Calculations on a Ta(B) center in BN (#216) (charge state +2) with HSE06 (partly with r²SCAN force constants) + T-matrix (remark: not checked against measurements; the defect's scattering is probably a little low; a weak resonance can come from the cell's size; from a small supercell, whose images affect the defect strongly) yield a phonon-scattering resonance frequency f_res of 3.7 THz.
Calculations on a W(Al) center in wurtzite AlN (defect charge +1, spin magnetic moment 2 μB) with r²SCAN + T-matrix (remark: not checked against measurements; the defect's scattering is probably a little low; a weak resonance can come from the cell's size; leaves out scattering by the defect's spin or reorientation) yield a phonon-scattering resonance frequency f_res of 2.3 THz.
Calculations on Te on C's site in 4H-SiC (P63mc) (4H polytype, quasi-cubic (k) C site, charge +2) with PBEsol (partly with r²SCAN force constants) + T-matrix (remark: not checked against measurements; the defect's scattering is probably a little low; a weak resonance can come from the cell's size; from a small supercell, whose images affect the defect strongly) yield a phonon-scattering resonance frequency f_res of 3.3 THz.
Calculations on a Pt(In) center in ZB InP (charge state -1) with r²SCAN + T-matrix (remark: not checked against measurements; the defect's scattering is probably a little low; a weak resonance can come from the cell's size; rough, as its electronic state depends on the k-points) yield a phonon-scattering resonance frequency f_res of 1.3 THz.
Calculations on a Sb(B) center in cubic BAs (charge state +2) with HSE06 (partly with r²SCAN force constants) + T-matrix (remark: not checked against measurements; from a small supercell, whose images affect the defect strongly) yield a phonon-scattering resonance frequency f_res of 3.1 THz.
Calculations on a Sn(Ge) center in diamond-cubic Ge (#227) (neutral charge state) with PBEsol (partly with r²SCAN force constants) + T-matrix (remark: not checked against measurements; the host's gap nearly or wholly closes in this functional) yield a phonon-scattering resonance frequency f_res of 1.7 THz.
Calculations on a vacancy on N's site in wurtzite InN (P63mc) (charge +3) with PBEsol (partly with r²SCAN force constants) + T-matrix (remark: not checked against measurements; the defect's scattering is probably a little low; a weak resonance can come from the cell's size; the host's gap nearly or wholly closes in this functional; a lower structure may have been missed; this charge state may not be the stable one) yield a phonon-scattering resonance frequency f_res of 1.7 THz.
Calculations on a Ge(Si) center in β-Si3N4 (neutral charge state) with r²SCAN + T-matrix (remark: not checked against measurements; this method makes the pure crystal's conductivity far too high) yield a phonon-scattering resonance frequency f_res of 5.4 THz.
With HSE06 (partly with r²SCAN force constants) + T-matrix, we obtain for a Cu(i) center in c-Si (charge state +1) (remark: not checked against measurements) a phonon-scattering resonance frequency f_res of 2.1 THz.
With PBEsol (partly with r²SCAN force constants) + T-matrix, we obtain for an Al(C) center in diamond (C) (defect charge +1, spin magnetic moment 2 μB) (remark: not checked against measurements; leaves out scattering by the defect's spin or reorientation; rough, as its spin state depends on the k-points) a phonon-scattering resonance frequency f_res of 10 THz.
Calculations on a Cu(i) center in zinc-blende GaAs (charge state +1) with PBEsol (partly with r²SCAN force constants) + T-matrix (remark: not checked against measurements; the defect's scattering is probably a little low; a weak resonance can come from the cell's size; rough, as an atom is too loosely held to be harmonic; rough, as it relaxed to another structure than r2SCAN's; that move may be an artifact of one k-point) yield a phonon-scattering resonance frequency f_res of 1.2 THz.
Calculations on C on Zn's site in wurtzite ZnO (P63mc) (charge +2, C relaxed off the site) with r²SCAN + T-matrix (remark: not checked against measurements; the defect's scattering is probably a little low; a weak resonance can come from the cell's size; rough, as an atom is too loosely held to be harmonic) yield a phonon-scattering resonance frequency f_res of 1.3 THz.
With r²SCAN + T-matrix, we obtain for a Ge(Be) center in wurtzite BeO (#186) (charge state +2) (remark: not checked against measurements; the defect's scattering is probably a little low; a weak resonance can come from the cell's size) a phonon-scattering resonance frequency f_res of 5.2 THz.
With PBEsol (partly with r²SCAN force constants) + T-matrix, we obtain for a Li(i) center in ZB InAs (charge state +1) (remark: not checked against measurements; the defect's scattering is probably a little low; a weak resonance can come from the cell's size; the host's gap nearly or wholly closes in this functional) a phonon-scattering resonance frequency f_res of 2.2 THz.
Calculations on a Se(O) center in ZnInGaO4 (#160) (charge-neutral defect on the oxygen site surrounded by 1 Ga and 3 Zn in an ordered structural model) with r²SCAN + T-matrix (remark: not checked against measurements; the real, disordered material conducts heat much less well) yield a phonon-scattering resonance frequency f_res of 2.1 THz.
Calculations on La on Mg's site in MgO (Fm-3m) (charge +1) with r²SCAN + T-matrix (remark: not checked against measurements; the defect's scattering is probably a little low; a weak resonance can come from the cell's size) yield a phonon-scattering resonance frequency f_res of 3.7 THz.
With HSE06 (partly with r²SCAN force constants) + T-matrix, we obtain for a Co(B) center in c-BP (net charge: +1, unpaired electrons: 1) (remark: not checked against measurements; leaves out scattering by the defect's spin or reorientation; rough, as its spin state depends on the k-points) a phonon-scattering resonance frequency f_res of 3.1 THz.
Calculations on S on As's site in zinc-blende AlAs (F-43m) (charge +1) with HSE06 (partly with r²SCAN force constants) + T-matrix (remark: not checked against measurements; the defect's scattering is probably a little low; a weak resonance can come from the cell's size) yield a phonon-scattering resonance frequency f_res of 4.5 THz.
Calculations on In on Al's site in α-Al2O3 (R-3c) (neutral) with PBEsol (partly with r²SCAN force constants) + T-matrix (remark: not checked against measurements) yield a phonon-scattering resonance frequency f_res of 4.1 THz.
With r²SCAN + T-matrix, we obtain for an Er dopant on a Sn site in rutile tin dioxide (charge -1) (remark: not checked against measurements; the defect's scattering is probably a little low; a weak resonance can come from the cell's size) a phonon-scattering resonance frequency f_res of 2.1 THz.
With PBEsol (partly with r²SCAN force constants) + T-matrix, we obtain for Sn on Al's site in zinc-blende AlP (F-43m) (charge +1) (remark: not checked against measurements; the defect's scattering is probably a little low; a weak resonance can come from the cell's size) a phonon-scattering resonance frequency f_res of 2.4 THz.